When TiMnRh$_2$ [P4/mmm, No. 123] is calculated with SCAN (remark: not the ground state), the density of states N(E) averaged over approximately E$_F$ ± 0.2 eV is 0.482 states/eV per atom, the mean magnitude of the group velocity on the Fermi surface is 4.148 10⁵ m/s, the DOS spin polarization near E$_F$ is 10.86 % and the highest spin moment of any atom is 3.793 μB.

We ran TM on AgAu$_2$CuIn$_2$ [P3m1, No. 156] and found that its density of states N(E) averaged over approximately E$_F$ ± 0.2 eV is 0.254 states/eV per atom.

When Y8ON [C2] (+3% biaxial strain in the (010) plane, other dimensions held) is calculated with PBEsol, the density of states N(E) averaged over approximately E$_F$ ± 0.2 eV is 1.359 states/eV per atom, the strain energy E$_s$ is 14.57 meV/atom and the mean in-plane stress (negative in compression) is 2.644 GPa.

When tetragonal La2TbAg [I4/mmm] is calculated with HSE03, the density of states N(E) averaged over approximately E$_F$ ± 0.2 eV is 0.978 states/eV per atom, the DOS spin polarization near E$_F$ is -4.73 % and the highest spin moment of any atom is 6.225 μB.

We ran SCAN on SrNiRuGe2 [I-4m2] (+0.8% biaxial strain in the (100) plane) and found that its density of states N(E) averaged over approximately E$_F$ ± 0.2 eV is 0.320 states/eV per atom.

We ran PBEsol on TiNi$_2$In [P4/mmm, No. 123] and found that its density of states N(E) averaged over approximately E$_F$ ± 0.2 eV is 0.598 states/eV per atom and its mean magnitude of the group velocity on the Fermi surface is 3.324 10⁵ m/s.

We ran BEEF-vdW on Nb$_4$Ru$_5$Pt [C2/m, No. 12] and found that its density of states N(E) averaged over approximately E$_F$ ± 0.2 eV is 0.685 states/eV per atom.

When CoPt5Si3 [I-4m2] is calculated with rev-vdW-DF2, the density of states N(E) averaged over approximately E$_F$ ± 0.2 eV is 0.225 states/eV per atom.

We ran LDA on Sc$_5$SiS$_4$ [I4/m, No. 87] and found that its density of states N(E) averaged over approximately E$_F$ ± 0.2 eV is 0.419 states/eV per atom.

When Ta4Ni [I4/m] (on the lattice of Ta4Pd) is calculated with HSE06, the density of states N(E) averaged over approximately E$_F$ ± 0.2 eV is 0.837 states/eV per atom.

When AgBi [Cmcm] is calculated with LDA, the density of states N(E) averaged over approximately E$_F$ ± 0.2 eV is 0.416 states/eV per atom and the mean magnitude of the group velocity on the Fermi surface is 9.957 10⁵ m/s.

When NbV$_4$Ir [F$\bar{4}$3m, No. 216] (in the NbV$_4$Co lattice) is calculated with HISS, the density of states N(E) averaged over approximately E$_F$ ± 0.2 eV is 0.840 states/eV per atom.

We ran SCAN+rVV10 on ScSnN [P-6m2] (at 10 GPa) and found that its density of states N(E) averaged over approximately E$_F$ ± 0.2 eV is 0.192 states/eV per atom.

We ran HSE06 on Au$_2$Pb$_3$ [P6$_3$/mmc, No. 194] (under biaxial strain of +1% in the (0001) plane, other dimensions fixed) and found that its density of states N(E) averaged over approximately E$_F$ ± 0.2 eV is 0.451 states/eV per atom, its strain energy E$_s$ is 2.167 meV/atom and its mean in-plane stress (negative in compression) is 1.228 GPa.

We ran optPBE-vdW on PdSe [R$\bar{3}$m, No. 166] (in the PtSe lattice) and found that its density of states N(E) averaged over approximately E$_F$ ± 0.2 eV is 0.603 states/eV per atom and its mean magnitude of the group velocity on the Fermi surface is 5.852 10⁵ m/s.

When PtCu$_3$ [Pmm2, No. 25] ([010] axis strained uniaxially by -1%) is calculated with optB88-vdW, the density of states N(E) averaged over approximately E$_F$ ± 0.2 eV is 0.330 states/eV per atom and the mean magnitude of the group velocity on the Fermi surface is 6.454 10⁵ m/s.